Task: estimate the DFT-r2SCAN result for BaFe₃Ge₅ (P6/mmm) (remark: the magnetic order is undecided).
Answer: net magnetic moment 0.82 μB/atom

As measured, NiFeAlO4 (spinel, Fd-3m) has a saturation moment per atom of 0.06 μB (quenched, at absolute zero).
Task: estimate the r2SCAN+U result for NiFeAlO4 (P4122).
Answer: net magnetic moment 1.00 μB/atom

Q: What does DFT-PBE give for LaRu₂As₂ (I4/mmm)?
A: The net magnetic moment is 0.00 μB/atom.

Q: What does DFT-r2SCAN give for V₂BeP (Pmn2₁)?
A: The net magnetic moment is 0.00 μB/atom.

Task: estimate the DFT-PBE result for ZrW₈Al (R3m).
Answer: net magnetic moment 0.00 μB/atom

Q: What does DFT-PBE give for zirconium(IV) oxide (C2/m)?
A: The net magnetic moment is 0.00 μB/atom.

Task: estimate the DFT-PBE result for barium difluoride (P31m).
Answer: net magnetic moment 0.00 μB/atom

Q: What does DFT-r2SCAN give for marcasite-type osmium diphosphide?
A: The net magnetic moment is 0.00 μB/atom.

Q: What does HSEsol give for Na₂PdC₂ (P3̄m1)?
A: The net magnetic moment is 0.00 μB/atom.

Q: What does r2SCAN+rVV10 give for MnCuP (Fddd)?
A: The net magnetic moment is 0.00 μB/atom.

Task: estimate the r2SCAN+rVV10 result for Cs₄Ge₃Br₁₂ (R3̄m).
Answer: net magnetic moment 0.00 μB/atom

Q: What does DFT-r2SCAN give for Ni₂CuB (Cmcm)?
A: The net magnetic moment is 0.00 μB/atom.

Task: estimate the DFT-r2SCAN result for Tl₂SnO₂F₂ (I4/mmm).
Answer: net magnetic moment 0.00 μB/atom

Q: What does DFT-PBE give for K2O2 (Cmce)?
A: The net magnetic moment is 0.00 μB/atom.

Task: estimate the DFT-r2SCAN result for NaTaF6 (Fm-3m).
Answer: net magnetic moment 0.00 μB/atom

Task: estimate the r2SCAN+rVV10 result for PdPtBr₄ (R3̄).
Answer: net magnetic moment 0.00 μB/atom